{"compound": "low-density amorphous InGaZnO4 (4.75 g/cm³)", "system": "O atom (neighbours Zn at 1.86 Å (which has 3 O), Zn at 1.93 Å (4 O), In at 2.05 Å (5 O)), pristine structure from quench run 1", "method": "r²SCAN ΔSCF", "remark": "not checked against measurements; a learned potential made the glass", "O 1s core-level shift (CLS) from the mean O binding energy in the pristine film [eV]": -0.14}
{"compound": "amorphous In-Ga-Zn oxide (In:Ga:Zn = 2:1:1)", "system": "O atom (neighbours Ga at 1.84 Å (which has 4 O), Zn at 2.19 Å (4 O), In at 2.26 Å (5 O), In at 2.35 Å (5 O); 2.91 Å from the defect) at an O vacancy (charge 0; the missing O was bonded to 2 In, 1 Ga and 1 Zn; nearest metals Ga at 1.7 Å, In at 2.0 Å, In at 2.2 Å, Zn at 2.2 Å and Zn at 3.1 Å)", "method": "HSE06 ΔSCF on r²SCAN geometries", "remark": "not checked against measurements; a learned potential made the glass; it may ionize in a larger cell", "O 1s core-level shift (CLS) from the mean O binding energy in the pristine film [eV]": 0.21}
{"compound": "hydroxylated monoclinic ZrO2(-111) surface (4.5 bridging OH/nm²)", "system": "O atom (bonded to H and C, and to Zr of the surface; donating an H bond to O) of intact adsorbed acetylacetone (enol), adsorbed at an areal density of 0.75/nm²", "method": "r²SCAN ΔSCF on r²SCAN+rVV10 geometries", "remark": "not checked against measurements; at best metastable, as a reacted form is lower; a bond of the surface opens", "core-level O 1s binding-energy shift (relative to O bonded to H and C in gaseous Hacac) [eV]": -1.00, "initial-state part of the O 1s shift (relative to O bonded to H and C in gaseous Hacac) [eV]": 0.33, "final-state (screening) part of the O 1s shift (relative to O bonded to H and C in gaseous Hacac) [eV]": -1.33}
{"compound": "a-Ga2O3", "system": "O atom (of a hydroxyl; neighbours Ga at 1.95 Å (which has 5 O), Ga at 1.96 Å (5 O); H at 0.975 Å; 0.98 Å from the defect) at interstitial H (charge +1; as a hydroxyl; nearest metals Ga at 2.3 Å, Ga at 2.4 Å, Ga at 2.5 Å, Ga at 2.7 Å and Ga at 3.1 Å)", "method": "LAK ΔSCF on r²SCAN geometries", "remark": "a learned potential made the glass; without the cell's charged background, about 0.2 eV higher per unit of positive charge", "O 1s core-level shift (CLS) from the mean O binding energy in the pristine film [eV]": 1.29}
{"compound": "monoclinic hafnia", "system": "defect pair of C replacing O and Mg replacing Hf, charge +2, on the O site with 3 Hf at 2.04 to 2.14 Å, atom: O with 1 C at 1.31 Å, 1 Mg at 2.23 Å and 2 Hf at 2.42 to 2.63 Å, 1.3 Å from the defect", "method": "HSE06 ΔSCF on r²SCAN geometries", "remark": "such values missed their lab check", "O 1s XPS chemical shift vs. the equivalent site in the defect-free crystal [eV]": 2.90, "O 1s BE shift referenced to the mean over O sites in the pristine host [eV]": 2.64}
{"compound": "amorphous HfO2 on amorphous Al2O3", "system": "O atom (bonded to 3 Hf at 2.06 to 2.22 Å; 1.7 Å from the defect's centre; 2.6 Å into the amorphous HfO2 from the interface) at an O vacancy (charge +2; 4.1 Å into the amorphous HfO2 from the interface) in a stack", "method": "HSE06 ΔSCF", "remark": "atoms' shifts narrowly missed their lab check; one small model of the interface", "O 1s binding energy shift with respect to the same atom without the defect [eV]": 0.63}
{"compound": "amorphous mixed oxide of indium, gallium and zinc in the atomic proportions 4:2:3", "system": "O atom (of a hydroxyl; neighbours In at 2.22 Å (which has 6 O), In at 2.29 Å (6 O), In at 2.36 Å (7 O); H at 0.971 Å; 0.97 Å from the defect) at interstitial H (charge +1; as a hydroxyl; nearest metals In at 2.7 Å, Ga at 2.7 Å, In at 2.8 Å, In at 2.8 Å and Ga at 3.2 Å)", "method": "r²SCAN ΔSCF", "remark": "a learned potential made the glass; without the cell's charged background, about 0.2 eV higher per unit of positive charge", "O 1s core-level shift (CLS) from the mean O binding energy in the pristine film [eV]": 1.94}
{"compound": "α-cristobalite SiO2(101) with 4.9 single silanols per nm²", "system": "O atom (in C2H7HfO3Zn; bonded to Zn and Hf; accepting an H bond from O) of the adsorbed product of the step Hf-O-H* + ZnEt2 → Hf-O-ZnEt* + C2H6 (earlier: HfCl4 binds at O-H and loses Cl as HCl, then H2O replaces the grafted group's Cl with OH, releasing HCl (three times)), coverage 0.61 per nm²", "method": "HSE06 ΔSCF on r²SCAN+rVV10 geometries", "remark": "not checked against measurements; the product may have lower forms", "XPS chemical shift of O 1s vs. O bonded to 2 H in H2O(g) [eV]": -3.99}
{"compound": "In-Zn-O in the amorphous phase (In:Zn at. ratio 1:1)", "system": "O atom (of a hydroxyl; neighbours Zn at 1.97 Å (which has 4 O), Zn at 2.06 Å (4 O), Zn at 2.46 Å (5 O); H at 1.024 Å; 1.02 Å from the defect) at interstitial H (charge +1; as a hydroxyl; nearest metals Zn at 2.2 Å, Zn at 2.3 Å, In at 2.4 Å, Zn at 2.8 Å and In at 2.9 Å)", "method": "LAK ΔSCF on r²SCAN geometries", "remark": "a learned potential made the glass; without the cell's charged background, about 0.2 eV higher per unit of positive charge", "O 1s core-level shift (CLS) from the mean O binding energy in the pristine film [eV]": 0.75}
{"compound": "amorphous Al2O3 between Mo(110) electrodes with 6.2 more O per nm²", "system": "O atom (bonded to 4 Al at 1.79 to 2.13 Å; 3.4 Å into the amorphous Al2O3 from the electrode's outer plane) in a stack", "method": "r²SCAN ΔSCF", "remark": "atoms' shifts narrowly missed their lab check; one small model of the interface; the stack has a lower, rebuilt form; the shift's zero is unsure by a few tenths of an eV", "O 1s peak shift toward higher binding energy from the average position in a-Al2O3 at 3 to 5.5 Å from the metal surface [eV]": 0.32}
{"compound": "m-HfO2(001)/a-SiO2 heterostructure", "system": "O atom (bonded to 1 Si at 1.63 Å and 1 Hf at 1.97 Å with an angle of 137°; bonded to the added Hf; 2.4 Å into the amorphous SiO2 from the interface) at interstitial Hf (charge +2; 1.0 Å into the amorphous SiO2 from the interface) in a stack", "method": "r²SCAN ΔSCF on HSE06 geometries", "remark": "atoms' shifts narrowly missed their lab check; one small model of the interface; includes a wider rearrangement of the stack; atoms move off their sites", "O 1s binding energy shift with respect to the same atom without the defect [eV]": -0.53}
{"compound": "metal-insulator-metal stack (amorphous HfO2, Ti3AlC(001) electrodes)", "system": "O atom (bonded to 3 Hf at 1.98 to 2.27 Å; 4.3 Å into the amorphous HfO2 from the electrode's outer plane) in a stack", "method": "r²SCAN ΔSCF", "remark": "atoms' shifts narrowly missed their lab check; one small model of the interface; the stack's own moments are left out; the shift's zero is unsure by a few tenths of an eV", "O 1s peak shift toward higher binding energy from the average position in a-HfO2 at 3 to 5.5 Å from the metal surface [eV]": -0.33}
{"compound": "amorphous HfO2 on amorphous InGaZn4O7", "system": "O atom (bonded to 3 Hf at 2.08 to 2.22 Å; 3.9 Å from the defect's centre; 1.7 Å into the amorphous HfO2 from the interface) at an O vacancy with 2 N in place of 2 O beside it (charge 0; 1.1 Å into the amorphous InGaZn4O7 from the interface) in a stack", "method": "HSE06 ΔSCF", "remark": "atoms' shifts narrowly missed their lab check; one small model of the interface; includes a wider rearrangement of the stack", "O 1s binding energy shift with respect to the same atom without the defect [eV]": 0.00}
{"compound": "amorphous In-Ga-Zn oxide (In:Ga:Zn = 2:2:1)", "system": "O atom (neighbours Ga at 1.83 Å (which has 4 O), Zn at 1.99 Å (4 O), In at 2.18 Å (6 O)), defect-free, quenched sample 8", "method": "LAK ΔSCF on r²SCAN geometries", "remark": "not checked against measurements; a learned potential made the glass", "O 1s core-level shift (CLS) from the mean O binding energy in the pristine film [eV]": -0.67}
{"compound": "amorphous InGa3Zn2O8 capped with amorphous Al2O3", "system": "O atom (bonded to 1 H at 0.96 Å, 1 Al at 1.88 Å and 1 Ga at 1.97 Å; bonded to the added H; 0.4 Å into the amorphous Al2O3 from the interface) at an O vacancy with added 2 H (charge +2; 0.9 Å into the amorphous InGa3Zn2O8 from the interface) in a stack", "method": "HSE06 ΔSCF", "remark": "atoms' shifts narrowly missed their lab check; one small model of the interface; includes a wider rearrangement of the stack", "O 1s binding energy shift with respect to the same atom without the defect [eV]": 1.47}
{"compound": "amorphous-Al2O3/bixbyite-In2O3(001) stack", "system": "O atom (bonded to 4 In at 2.13 to 2.23 Å; 7.5 Å into the bixbyite In2O3 from the interface) in a stack", "method": "r²SCAN ΔSCF on HSE06 geometries", "remark": "atoms' shifts narrowly missed their lab check; one small model of the interface", "core-level O 1s binding-energy shift (relative to the mean line inside the bixbyite In2O3) [eV]": 0.00}